Computed values

When the reaction MoO2Cl* → MoO2* + Cl* (further dissociation; following MoO2Cl2 → MoO2Cl* + Cl*; the grafted Mo is bonded to one N and one Ta of the surface) on bare cubic TaN(100), distorted (A = 1.54 nm² per surface cell) is calculated with r²SCAN+rVV10 (remark: not checked against measurements; its electronic state is in doubt; other bonds change too; the ideal slab's distortion is peculiar to this cell; the starting surface has a lower form), the E_rxn is -1.00 eV.

We ran rev-vdW-DF2 on the reaction Rh(CH2CHCH2)(CO)2* + H* → Rh(CO)2* + CH3CHCH2* on Rh(100) (remark: this method puts whole depositions too far uphill) and found that its energy change of the surface reaction, each species adsorbed on its own is 0.05 eV.

When the reaction Ga(C2H5)2* → GaC2H5* + H* + C2H4(g) (β-hydride elimination; the group's β H atom goes to a surface In atom that is bonded to its site) at two bonded surface atoms (In-H and As-Ga(C2H5)2) on otherwise clean (110)-oriented InAs surface (A = 1.57 nm² per surface cell) is calculated with ωB97M-V//r²SCAN+rVV10 (remark: not checked against measurements), the reaction energy to the separated products is 1.59 eV, the ΔEr to the adsorbed product state, prior to desorption is 0.99 eV and the desorption energy of the gas-phase product is 0.59 eV.

We ran optB88-vdW//rev-vdW-DF2 on the reaction CH* → C* + H* on Ir(111) precovered with 9.7 O per nm² (1.03 nm² cell) (remark: not checked against measurements; the layer rearranges into a higher form than its reference, and a lower one may exist; the search may have missed a lower arrangement of the layer) and found that its energy change of the surface reaction, each species adsorbed on its own is 1.60 eV.

When the surface reaction SiH₂Cl₂* → SiHCl₂* + H* on silicon-terminated TaSi₂(10-12) precovered with 7.9 CH₃/nm² (in-plane cell area 1.53 nm²) is calculated with rev-vdW-DF2 (remark: not checked against measurements; the surface itself rearranges; an adsorbed state may be short-lived; it may split as it lands; the layer rearranges into a higher form than its reference, and a lower one may exist; the layer has a lower arrangement that the search missed), the energy change of the surface reaction, each species adsorbed on its own is -0.51 eV.

We ran optB88-vdW//rev-vdW-DF2 on HCOOH* → HCO* + OH* on CH₂CHCH₂-precovered Mo(110) (2.7 CH₂CHCH₂/nm²) (in-plane cell area 1.12 nm²) (remark: not checked against measurements) and found that its energy change of the surface reaction, each species adsorbed on its own is -1.45 eV.

When cyclo[C(CH)CCCHCH]* → CHC(C)CHCHC* on Al-terminated Ni₂Al₃(10-11) is calculated with r²SCAN+rVV10//rev-vdW-DF2 (remark: not checked against measurements), the energy change of the surface reaction, each species adsorbed on its own is 0.30 eV.

We ran r²SCAN on r²SCAN+rVV10 geometries on the reaction Ge-Ge + CH3OH → Ge-OCH3 + H-Ge of one molecule with one Ge-Ge bond in amorphous-phase GeSe (min. found across such bonds) (remark: the same calculation in r2SCAN+rVV10 missed its lab check on reaction energies; a learned potential made the glass) and found that its net reaction energy E_rxn (reference: molecule in vacuum and empty glass matrix, negative values favorable) is 0.99 eV.

When the etch step (*O)2SiF2 + HCl(g) + NH3(g) → (*O)SiClF2 + *OH + NH3(g) (HCl breaking the Si-O back bond, with NH3 as the proton's relay; once the site has reacted with 1 HF) on α-cristobalite SiO2(101) with 4.9 single silanols per nm² (1.63 nm² cell) is calculated with rev-vdW-DF2//r²SCAN+rVV10 (remark: not checked against measurements), the energy of the separated products relative to the separated reactants is 0.19 eV, the reaction energy E_rxn (separated reactants to separated products, best of the sites sampled) is 0.01 eV and the energy of the adsorbed products relative to the separated reactants is -0.55 eV.

We ran r²SCAN+rVV10 on the reaction I* + H* → HI(g) (recombinative desorption) at an adatom and the nearest rest atom (Si-I and Si-H) on otherwise clean adatom-terminated Si(111)(2×2) (A = 1.54 nm² per surface cell) (remark: not checked against measurements) and found that its reaction energy to the separated products is 2.73 eV.

When the elementary step HCHO* → HCO* + H* on CO-covered Ru(0001) with 9.8 preadsorbed CO per nm² (in-plane cell area 1.02 nm²) is calculated with rev-vdW-DF2 (remark: not checked against measurements), the energy change of the surface reaction, each species adsorbed on its own is -0.40 eV.

When the dissociation of adsorbed SiCl₃CH₂CHCH₂ into adsorbed CH₂CHCH₂ and SiCl₃ on Ni/Si-terminated NiSi(010) (lattice parameters b < a < c) is calculated with RPBE//rev-vdW-DF2 (remark: not checked against measurements), the energy change of the surface reaction, each species adsorbed on its own is 0.01 eV.